orthorhombic Nb₅B₆ (Cmmm) | DFT (PBEsol) | DOS within ~0.4 eV of EF 0.278 states/eV per atom
orthorhombic W₂Mo₂Ge₃Si₅ (Amm2) | DFT (PBE) | DOS within ~0.4 eV of EF 0.165 states/eV per atom
monoclinic TaNbSb₂O₁₀ (Pm) | DFT (PBE) (remark: doubtful) | DOS within ~0.4 eV of EF 0.051 states/eV per atom
InGa5N2As4 (Pm) | DFT (PBEsol) | DOS within ~0.4 eV of EF 0.108 states/eV per atom
monoclinic Si₁₁C (Cm) | DFT (r2SCAN) | DOS within ~0.4 eV of EF 0.057 states/eV per atom
orthorhombic SbB₂N₃ (Amm2) | rev-vdW-DF2 (remark: doubtful) | DOS within ~0.4 eV of EF 0.104 states/eV per atom
orthorhombic Ti₂VMoSi₈ (C222), [100], [001] shear strain component = +2.25% | DFT (PBEsol) | DOS within ~0.4 eV of EF 0.382 states/eV per atom
orthorhombic NbMoSn₂S₈ (Pmm2), (010)-plane biaxial strain: +0.75% | DFT (LDA) | DOS within ~0.4 eV of EF 0.452 states/eV per atom